First-principles data

HSE06 predicts that Ba2UMnS2O4 (I4/mmm) has a total magnetic moment per atom of 0.50 Bohr magnetons per atom. r2SCAN+rVV10 predicts that Ni5PdAgBi (Amm2) has a total magnetic moment per atom of 0.25 Bohr magnetons per atom. LDA gives V2Ni3(110) (Cmcm) (film thickness 8.3 Å) a total magnetic moment per atom of 0.06 Bohr magnetons per atom. WC predicts that BaAgCrTe3(010) (P21/m) (film thickness 8.5 Å) has a total magnetic moment per atom of 0.50 Bohr magnetons per atom. BEEF-vdW gives TaV2SnS8 (P2/m) a total magnetic moment per atom of 0.22 Bohr magnetons per atom. PBEsol+SOC gives FeOsAl4 (Pmc21) a total magnetic moment per atom of 0.06 Bohr magnetons per atom. LDA gives ilmenite-type sodium manganese trichloride a total magnetic moment per atom of 1.00 Bohr magnetons per atom. HSE06 gives CrCo4(110) (I4/m) (film thickness 3.9 Å) a total magnetic moment per atom of 1.73 Bohr magnetons per atom. optB88-vdW gives a thin film exposing the (0001) face of Fe2Co3 (parent-cubic {111} orientation, thickness of about 8 Å, with replacement of the outermost cobalt by palladium) a total magnetic moment per atom of 1.85 Bohr magnetons per atom. PBEsol gives the (110) surface of LiBa2RuO6 (Fm-3m) (5.6 Å film) a total magnetic moment per atom of 0.10 Bohr magnetons per atom. PBEsol predicts that the (101) surface of Zr5RuFe4 (P4/mmm) (6.2 Å film) has a total magnetic moment per atom of 0.50 Bohr magnetons per atom. HISS gives Mo4AlS8(001) (I-4m2) (film thickness 9.7 Å) a total magnetic moment per atom of 0.08 Bohr magnetons per atom. rev-vdW-DF2 gives a (10-10) film of CrPdP (about 11 Å thick) a total magnetic moment per atom of 1.04 Bohr magnetons per atom. r2SCAN predicts that the (111) surface of Rb2ReI6 (Fm-3m) (13.0 Å film) (remark: not the ground state) has a total magnetic moment per atom of 0.33 Bohr magnetons per atom. r2SCAN+rVV10 predicts that MoFe4 (P-1) (remark: doubtful) has a total magnetic moment per atom of 1.79 Bohr magnetons per atom. HSE06 predicts that HoFe2B2 (I4/mmm) has a total magnetic moment per atom of 1.27 Bohr magnetons per atom. r2SCAN gives VCo5 (Cmmm) (remark: doubtful) a total magnetic moment per atom of 1.04 Bohr magnetons per atom. HSE12s predicts that CoCuSn2(11-20) (P-6m2) (film thickness 10.0 Å) has a total magnetic moment per atom of 0.47 Bohr magnetons per atom. AM05 predicts that PdNiCu2(11-20) (R-3m) (film thickness 3.9 Å) has a total magnetic moment per atom of 0.14 Bohr magnetons per atom. r2SCAN+SOC gives MnPd3Al4 (P4/mmm) a total magnetic moment per atom of 0.35 Bohr magnetons per atom. rSCAN gives Sc2MnMoO6 (R3) a total magnetic moment per atom of 0.43 Bohr magnetons per atom. HSE06 gives RuCo4Ag3 (P1) a total magnetic moment per atom of 1.05 Bohr magnetons per atom. HSE06 predicts that Co2WSi2(100) (I4/mmm) (film thickness 3.5 Å) has a total magnetic moment per atom of 0.80 Bohr magnetons per atom. r2SCAN predicts that FeCoGa (I4mm) has a total magnetic moment per atom of 1.44 Bohr magnetons per atom. v2-sregTM gives Fe2Co3Ir7 (Cmmm) a total magnetic moment per atom of 0.83 Bohr magnetons per atom. PBEsol predicts that BaSrCrO4(100) (P21/m) (film thickness 11.1 Å) has a total magnetic moment per atom of 0.29 Bohr magnetons per atom. mBEEF gives Co6BSn2 (Fm-3m) a total magnetic moment per atom of 0.90 Bohr magnetons per atom. r2SCAN predicts that LaCoPoO6(11-20) (P312) (film thickness 10.4 Å) has a total magnetic moment per atom of 0.11 Bohr magnetons per atom. r2SCAN predicts that K2MnI5Cl (I4mm) has a total magnetic moment per atom of 0.34 Bohr magnetons per atom. AM05 gives Yb2CoNi3Si4 (C222) (remark: 4f moments left out) a total magnetic moment per atom of 0.02 Bohr magnetons per atom. r2SCAN predicts that the (11-20) surface of Co2NiCu (R3m) (7.4 Å film) has a total magnetic moment per atom of 1.10 Bohr magnetons per atom. r2SCAN+rVV10 gives Fe7Ga3 (C2/m) a total magnetic moment per atom of 1.74 Bohr magnetons per atom.